Calculated properties

- HZO (Pc), F–H complex (F_O–H_i), polar orthorhombic phase, Hf and Zr in alternate (001) planes, charge -1, spin 1/2, on the O site with 1 Hf and 2 Zr at a mean 2.11 Å, about C1 symmetry, nucleus: Zr with 1 H at 2.04 Å, 6 O at 2.06 to 2.55 Å and 1 F at 2.50 Å, 3.51 Å from the atom with the most spin: r²SCAN on HSE06 geometries (remark: this charge is never the stable one) spin density integrated over the atom's Voronoi cell 0.259 electrons